First-principles data

[PBE0] ScInCu2O4 (P2/m, No. 10), in the Cu2InAlO4 lattice: computed band gap Eg = 3.86 eV
[AM05] rocksalt rubidium bromide: computed band gap Eg = 4.31 eV; vs lab value: band gap = 7.7 eV (single crystal)
[HSE03] Gd2EuO3 (Imm2): computed band gap Eg = 0.00 eV
[r2SCAN meta-GGA] perovskite potassium trifluorozincate (Pm-3m, No. 221), under uniaxial strain of -2.25% in the [001] direction, other dimensions fixed: computed band gap Eg = 4.57 eV
[BLYP] GaInAsSb (Pmm2, No. 25), (001) biaxial strain, ε∥ = +3%, ε⊥ = 0: computed band gap Eg = 0.00 eV
[GW (G₀W₀@PBE)] Al2YLaO6 (R32, No. 155), ε_biax = +2.4% in the (0001) plane: computed band gap Eg = 6.71 eV
[DFT (PBEsol)] AlCu2Ti (P4/mmm, No. 123): computed band gap Eg = 0.00 eV
[rev-vdW-DF2] GeReS2Se2 (P3m1, No. 156): computed band gap Eg = 0.00 eV
[WC] rutile stannic oxide: computed band gap Eg = 0.86 eV; vs lab value: band gap = 3.59 eV (rutile, direct forbidden)
[DFT (PBE)] Si2CGe (I-42d, No. 122), ε_biax = +1.5% in the (100) plane: computed band gap Eg = 0.47 eV
[HSE06@PBE] orthorhombic magnesium silicon nitride (Pna21, No. 33), +1% [100] uniaxial strain: computed band gap Eg = 5.29 eV; vs lab value: unstrained MgSiN2 (Pna21): band gap = 5.6 eV (X-ray emission and absorption)
[DFT (PBEsol)] Al2CS (P3m1, No. 156), in the Ga2CS lattice: computed band gap Eg = 1.58 eV
[r2SCAN meta-GGA] SnAl (Pm-3m, No. 221): computed band gap Eg = 0.00 eV
[PBE0@PBE] tungsten disulphide (P63/mmc, No. 194): computed band gap Eg = 2.00 eV; vs lab value: band gap = 1.3 eV (2H, bulk)
[r2SCAN meta-GGA] BiSbTe3 (C2/m, No. 12): computed band gap Eg = 0.34 eV
[DFT (PBEsol)] In3Sc2Y3N8 (Cm, No. 8), ε_biax = +1% in the (010) plane: computed band gap Eg = 1.10 eV